DFT results

At the rev-vdW-DF2 level, Ru–ligand bond scission in Ru(CH3C(O)CHC(CH2)O)(acac)* yielding Ru(acac)* + CH3C(O)CHC(CH2)O* on Ru(10-15) (acac: acetylacetonate) shows a Ru-O distance in the transition state (breaking bond) of 2.36 Å, a magnitude of the transition state's imaginary frequency (rigid slab) of 104 cm-1, a net Bader charge on the adsorbate in the transition state of -1.45 e and a zero-point correction to the forward barrier of -0.08 eV.